{"compound": "rocksalt-structured GaN with 12.5% of its cation sites taken by Zn and 12.5% by Sn", "system": "fully relaxed, single Ga₃₆Zn₆Sn₆N₄₈ SQS", "method": "r2SCAN", "remark": "the same calculation in r2SCAN+rVV10 missed its lab check", "energy difference from the wurtzite phase, E − E_wurtzite [meV per formula unit]": 782.3}
{"compound": "isolated Re adatom on the bare RuAl(110) surface", "system": "adsorbed without reacting with the surface", "method": "r²SCAN+rVV10", "remark": "this method missed its lab check; the program warned about an electronic state; the slab's magnetism may be an artefact", "−E_ads, relative to the free atom (positive for stable adsorption) [eV]": 5.63}
{"compound": "IrF₆(ads) on H-precovered Ir(211) with an H areal density of 5.5 × 10^14 cm⁻²", "system": "surface cell area 1.09 nm²", "method": "r²SCAN+rVV10//rev-vdW-DF2", "remark": "the same calculation in rev-vdW-DF2 missed its lab check on clean surfaces; an adsorbed state may be short-lived; it binds differently on the clean surface", "change in adsorbate binding energy from the clean surface (positive = weakened, negative = strengthened) [eV]": 0.92}
{"compound": "Al2O3 on GaN(0001)", "system": "Ga atom (bonded to 1 O at 1.85 Å and 2 N at 1.90 to 1.91 Å; 2.3 Å from the defect's centre; 0.6 Å into the GaN from the interface at the Ga face (0001) of GaN) at an N vacancy with added F (charge +2; 1.3 Å into the GaN from the interface at the Ga face (0001) of GaN) in a stack", "method": "r²SCAN ΔSCF on HSE06 geometries", "remark": "atoms' shifts narrowly missed their lab check; one small model of the interface; the glass has partly ordered", "Ga 2p XPS peak shift towards higher binding energy from the mean peak position inside defect-free GaN [eV]": 1.99}
{"compound": "1st intermediate of Si-O cleavage by aq. OH⁻ (Si(OH)F₂-OSiH₃, cluster model for SiO₂)", "system": "6 further explicit waters, etchant at 1 mol/L, associative path; at this point: adduct", "method": "ωB97M-V/SMD//B3LYP-D4", "Si-O WBO (bond to leaving group)": 0.67, "IAO-derived charge of the silicon center [e]": 1.93, "partial charge on the leaving oxygen from intrinsic atomic orbital analysis [e]": -1.03}
{"compound": "β-gallium sesquioxide", "system": "Au_Ga, octahedral Ga site, neutral charge state, defect concentration 1 × 10²⁰ cm⁻³, directionally averaged", "method": "PBEsol (partly with r²SCAN force constants) + T-matrix and Boltzmann transport", "remark": "the same calculation in r2SCAN missed its lab check", "lattice thermal conductivity (LTC) at T = 200 K [W/m·K]": 20.1, "lattice thermal conductivity (LTC) at T = 400 K [W/m·K]": 10.3, "lattice thermal conductivity (LTC) at T = 600 K [W/m·K]": 7.02}
{"compound": "α-cristobalite SiO2(101) with 4.9 single silanols per nm²", "system": "reaction O-SiH2(NHtBu)* + MeOH → O-SiH2(OMe)* + tBuNH2 (co-reactant's ligand exchange; following O-H* + SiH2(NHtBu)2 → O-SiH2(NHtBu)* + tBuNH2; the grafted Si is bonded to one O of the surface), 1.63 nm² cell", "method": "r²SCAN+rVV10", "highest occupied orbital energy E_HOMO of the unreacted slab (vacuum level at zero) [eV]": -6.45, "slab ε_LUMO referenced to the vacuum level (before reaction) [eV]": -1.18, "post-reaction HOMO level of the slab relative to E_vac (any gaseous by-product removed) [eV]": -7.69, "slab ε_LUMO referenced to the vacuum level (after the step, any evolved gas removed) [eV]": -1.04}
{"compound": "initially bare rutile SnO2(110), after replacing 7.0 O per nm² by S", "system": "reaction O(surface) + H2S(g) → S(surface) + H2O(g), 1.29 nm² surface cell", "method": "RPBE//r²SCAN+rVV10", "remark": "not checked against measurements; sensitive to the slab's thickness", "mean energy of reaction for building up this coverage from zero [eV]": -0.25, "incremental reaction energy, averaged from 4.7 per nm² up to this coverage [eV]": -0.02}